2H-WSe2 (space group P63/mmc)
functional: the study of doping limits (r2SCAN+rVV10, against HSE06's band edges)
p-type dopability limit above the valence band edge: -2.03 eV
n-type doping limit below the CBM: -1.04 eV

ordered Hg0.2Cd0.8Te (space group I-4, No. 82)
functional: the study of doping limits (r2SCAN, against HSE06's band edges)
p-type dopability limit above the valence band edge: -0.22 eV
n-type doping limit below the CBM: -0.21 eV
larger of the n-type and p-type doping limits: -0.21 eV

NaCl-type baria
functional: the study of doping limits (r2SCAN, against HSE06's band edges)
p-type dopability limit above the valence band edge: 0.30 eV
n-type doping limit below the CBM: -0.73 eV
doping limit (lesser of n-type and p-type): -0.73 eV

Ba2Sc2O5 (space group Ima2)
functional: the study of doping limits (r2SCAN, against HSE06's band edges)
p-type dopability limit above the valence band edge: 0.65 eV
n-type doping limit below the CBM: 0.57 eV

Al4SiC4 (space group Pnma, No. 62)
functional: the study of doping limits (r2SCAN, against HSE06's band edges)
p-type dopability limit above the valence band edge: 1.11 eV
n-type doping limit below the CBM: 0.48 eV

monoclinic argentic oxide
functional: the study of doping limits (r2SCAN, against HSE06's band edges)
p-type dopability limit above the valence band edge: -0.21 eV

LiNbO3-type zinc tin trioxide
functional: the study of doping limits (r2SCAN+rVV10, against HSE06's band edges)
p-type dopability limit above the valence band edge: 1.75 eV
n-type doping limit below the CBM: -0.787 eV

In2BaTe4 (space group Cccm, No. 66)
functional: the study of doping limits (r2SCAN+rVV10, against HSE06's band edges)
p-type dopability limit above the valence band edge: 0.32 eV
n-type doping limit below the CBM: -0.40 eV
doping limit (lesser of n-type and p-type): -0.40 eV

Ta7InO19 (space group P-6c2, No. 188)
functional: the study of doping limits (r2SCAN, against HSE06's band edges)
p-type dopability limit above the valence band edge: 1.83 eV

AlZn2O2N (space group Cmc2_1, No. 36)
functional: the study of doping limits (r2SCAN, against HSE06's band edges)
p-type dopability limit above the valence band edge: 1.91 eV
n-type doping limit below the CBM: 0.24 eV

ZnCd2Se2S (space group Imm2, No. 44)
functional: the study of doping limits (r2SCAN, against HSE06's band edges)
p-type dopability limit above the valence band edge: -0.33 eV
n-type doping limit below the CBM: -0.69 eV

Ga2SiS (space group P-4m2, No. 115)
functional: the study of doping limits (r2SCAN, against HSE06's band edges)
p-type dopability limit above the valence band edge: 0.28 eV
n-type doping limit below the CBM: -0.093 eV

CdK2Te2 (space group Ibam, No. 72)
functional: the study of doping limits (r2SCAN+rVV10, against HSE06's band edges)
p-type dopability limit above the valence band edge: 0.18 eV

AgSbTe (space group Pnma, No. 62)
functional: the study of doping limits (r2SCAN+rVV10, against HSE06's band edges)
p-type dopability limit above the valence band edge: -0.56 eV
n-type doping limit below the CBM: 0.043 eV

ScSiSe3 (space group P-31m, No. 162)
functional: the study of doping limits (r2SCAN+rVV10, against HSE06's band edges)
p-type dopability limit above the valence band edge: 0.64 eV
n-type doping limit below the CBM: -0.30 eV
doping limit (lesser of n-type and p-type): -0.30 eV

BaZnSiO4 (space group P63)
functional: the study of doping limits (r2SCAN, against HSE06's band edges)
p-type dopability limit above the valence band edge: 1.87 eV

Ti2Sr5N6 (space group C2/c, No. 15)
functional: the study of doping limits (r2SCAN, against HSE06's band edges)
p-type dopability limit above the valence band edge: 0.87 eV

AlInCu2Se4 (space group I-4, No. 82)
functional: the study of doping limits (r2SCAN, against HSE06's band edges)
p-type dopability limit above the valence band edge: -0.13 eV
n-type doping limit below the CBM: 0.38 eV
larger of the n-type and p-type doping limits: 0.38 eV

Ga2TeS (space group P-6m2)
functional: the study of doping limits (r2SCAN+rVV10, against HSE06's band edges)
p-type dopability limit above the valence band edge: -0.82 eV

Al2Se2S (space group Cc)
functional: the study of doping limits (r2SCAN+rVV10, against HSE06's band edges)
p-type dopability limit above the valence band edge: 0.49 eV
n-type doping limit below the CBM: 0.58 eV

InZn2AgTe4 (space group I-4, No. 82)
functional: the study of doping limits (r2SCAN, against HSE06's band edges)
p-type dopability limit above the valence band edge: 0.22 eV
n-type doping limit below the CBM: 0.171 eV

Cs2Sn3I8 (space group C2/m)
functional: the study of doping limits (r2SCAN, against HSE06's band edges)
p-type dopability limit above the valence band edge: 0.77 eV
n-type doping limit below the CBM: 1.56 eV

calcium pyrovanadate (Ca2V2O7) (space group P-1, No. 2)
functional: the study of doping limits (r2SCAN, against HSE06's band edges)
p-type dopability limit above the valence band edge: 1.73 eV

zircon-type yttrium vanadate
functional: the study of doping limits (r2SCAN, against HSE06's band edges)
p-type dopability limit above the valence band edge: 0.93 eV
n-type doping limit below the CBM: -0.97 eV